DFT results

Sc3Hf2Co2Pd4In2Sb3 (I-4m2), (101) slab by r2SCAN+rVV10 → surface energy σ 1.63 J/m2
LiFe3Al4 (I4/mmm), double counting: fixed, bands: r2scan, kelvin: 600 by r2SCAN+DMFT at 600 K with a fixed double counting, paramagnetic → paramagnetic DMFT band gap 0.0 eV, m*/m_band (DMFT) 1.46, electronic specific heat coefficient γ per formula unit from dynamical mean-field theory 13.8 mJ/(mol K²), largest screened local moment along one axis from paramagnetic DMFT 0.37 μ_B, largest single-axis instantaneous local moment from dynamical mean-field theory 1.63 μ_B
Zr3Nb2Ge3 (C2/m) by r²SCAN → magnetic moment 0.00 μB per atom
CoWO4(CO2) (Pc) by r2SCAN+U+rVV10 → volume 11.8 Å^3/atom
PaOs3B (Pm-3m) by r²SCAN (remark: metallic, and in good metals electrons carry most of the heat) → Debye-averaged speed of sound 3.14 km/s, maximum speed of sound in any direction 5.54 km/s, slowest speed of sound in any crystal direction 2.53 km/s, characteristic acoustic impedance of the polycrystalline material 93.3 MRayl, κ_min (Cahill, 300 K) 0.89 W/mK
Tl4In2TeSe4 (Cmc21), (001) surface by r2SCAN+rVV10 → surface energy σ 0.28 J/m2
RaTe (radium telluride) (Cmcm) by r²SCAN → calculated energy gap 2.04 eV
Mn4WN5 (I-4), (312) slab by r²SCAN → surface energy σ 1.64 J/m2
Sr2YAlO5 (P4/mmm) by r²SCAN → E_form -3.30 eV per atom
Cu3SnO4 (C2/m) by r2SCAN+U+rVV10 → E_form -1.13 eV per atom
Cu6Sn (P3) by r²SCAN → magnetic moment 0.00 μB per atom
Na2TcPb (R3m) by r²SCAN → E_form -0.12 eV per atom
La4Tc3O12 (R-3) by HSE06 → calculated smallest direct gap 3.01 eV, density 7.20 g cm⁻³, decomposition energy (negative if stable) 9 meV atom⁻¹
Pt3Se2 (P21/c) by r2SCAN+rVV10 → E_form -0.29 eV per atom
Ca2Cu5N3 (Amm2) by r²SCAN → E_form -0.23 eV per atom
AlPO4 (C2) by r2SCAN+rVV10 → bulk modulus K 10 GPa; vs experimental value: AlPO4 (α-quartz type, P3121): bulk modulus = 29.3 GPa (298 K, adiabatic, Hill average from single-crystal constants, ultrasonic pulse)
BeRh2SiS6 (P21/c), without spin polarization by r2SCAN+rVV10 → E_form -0.67 eV per atom
AsTeSe2 (P1) by HSE06 → calculated smallest direct gap 1.52 eV
Ga4As3N (P-43m), (331) slab by r²SCAN → surface energy σ 0.73 J/m2
ScSb (scandium antimonide) (P63/mmc) by r²SCAN → calculated energy gap 0.00 eV
Cr6CN3 (R3), (10-14) slab by r²SCAN → surface energy σ 1.81 J/m2
TaTc2O9 (P-3m1) by r²SCAN → magnetic moment 0.00 μB per atom
Cu2RhIrRe2S8 (P-1) by HSE06 → calculated energy gap 1.40 eV
Zr3Re3Si2B (P-62m) by r²SCAN → magnetic moment 0.00 μB per atom
Bi2Cu2O5 (Pbcn) by r2SCAN+rVV10 → E_form -1.08 eV per atom
Au2CdZn (Fm-3m) by r2SCAN+rVV10 → magnetic moment 0.00 μB per atom
ZnTa2N4 (P-3m1) by r²SCAN → volume 13.3 Å^3/atom
Hf2V2C3 (C2/m) by r²SCAN → E_form -0.84 eV per atom
ScPS4 (scandium thiophosphate) (P21/c) by r2SCAN+rVV10 → E_form -1.07 eV per atom
MoAuAsS (P3m1) by r2SCAN+rVV10 → E_form -0.44 eV per atom
TiNbFe2Ru2Sn2 (P-4m2) by r²SCAN → maximum local magnetic moment 2.16 μ_B, μ0M 0.00 T, Fermi-level spin polarization magnitude 0.00 %, energy of the lowest non-ferromagnetic order relative to the ferromagnetic state -160 meV per magnetic atom
Bi2HgSe4 (R-3m) by r2SCAN+D4 → magnetic moment 0.00 μB per atom